Ru₅Co (P6̄m2, No. 187) / PBEsol / density: 12.13 g/cm³ / mean distance to the nearest neighbour: 2.574 Å / lattice constant a: 2.672 Å / lattice constant c: 12.49 Å / mean distance from the Co site to its 12 nearest neighbours: 2.601 Å
ordered GaP₀.₈₇₅As₀.₁₂₅ (F4̄3m, No. 216), ε_biax = +1.5% in the (111) plane / PBE / lattice constant a: 11.15 Å / density: 4.068 g/cm³ / mean distance to the nearest neighbour: 2.396 Å / shortest distance from Ga to its first shell of neighbours: 2.384 Å / longest distance from Ga to its first shell of neighbours: 2.467 Å
Cu₆Ir₃Pt (P6̄m2, No. 187), under 8 GPa pressure / PBEsol / volume: 12.5 Å³/atom
spinel CdCr2S4 (Fd-3m) / revTPSS (remark: doubtful: it includes the strain energy of another functional's geometry) / formation energy: -0.71 eV/atom
ordered Ge₀.₅Si₂.₅N₄ (Pm, No. 6), applied [010]–[001] shear of +2.25% / HSE06@PBE / computed band gap: 5.59 eV
NaBiTe₂ (R3m, No. 160) / PBEsol / formation energy: -0.30 eV/atom
LaYAl₂O₆ (R32, No. 155), +2% uniaxial deformation along [0001] / r²SCAN / computed band gap: 5.00 eV
vacancy-ordered double perovskite rubidium hexachlorostannate / PBEsol / bulk modulus: 13 GPa
Ga2TeSe (Cm) / LDA / volume: 26.5 Å³/atom
In₂GaSc₃S₉, sheet / HSEsol (remark: doubtful) / ionization energy: 7.82 eV
AgCuGa2O4 (P-6m2), on the lattice of InCuGa2O4 / PW91 (remark: doubtful: the gap is so narrow that the bands may be crossed or inverted) / computed smallest direct gap: 0.810 eV
BiAs₅Se₂Te₇, sheet, with the lattice vectors of BiSb₅Se₂Te₇ / LAK (remark: doubtful) / electron affinity: 4.89 eV
CdI2-type palladium ditelluride, ε_biax = -2% in the (0001) plane / PBE / lowest optical phonon at the zone centre (negative if imaginary): 70.48 cm⁻¹
RbLaMgO₃ (Imm2, No. 44), under 2 GPa pressure / PBEsol / volume: 15.5 Å³/atom
HfMoS4 (C2/m) / rev-vdW-DF2 / density of states within about 0.2 eV of the Fermi level: 0.606 states/eV per atom
AlZr₂NbO₈ (I4̄, No. 82), -3% uniaxial deformation along [001] / r²SCAN / volume: 10.5 Å³/atom
NbWHf₂O₈ (Pm, No. 6), with the lattice vectors of NbWTi₂O₈ / PBEsol / density of states within about 0.4 eV of the Fermi level: 0.281 states/eV per atom
ordered Mg₀.₅Zn₀.₅O (P4/mmm, No. 123), +3% (001) biaxial strain, out-of-plane dimension fixed / PBEsol (remark: without LO-TO splitting) / highest zone-center phonon frequency: 486 cm-1
LiNbO3-type zinc metagermanate (R3c, No. 161) / PBE / mean electron effective mass: 0.23 m_e
TaSSe (P6₃mc, No. 186) / rev-vdW-DF2 / volume: 21.0 Å³/atom
NbTi3Si4 (Pmmm) / PBEsol / formation energy: -0.57 eV/atom
Ag6AsPS6 (R3) / r²SCAN / hole mass (harmonic mean over directions): 0.568 m_e
Sn₃S₄Se₂ (P3̄m1, No. 164), P3̄m1 ordered phase, 33% dissimilar pairs / PET-MAD-S 1.6+D3(BJ) (machine-learned potential) / energy relative to the P-3m1 order with 17% unlike pairs: 2.459 meV/atom
Ge₃C (P4̄m2, No. 115), applied [100]–[001] shear of +2.4% / PET-OMat-S (machine-learned potential) / energy relative to the unstrained cell: 2.164 meV/atom / shear stress: 1.687 GPa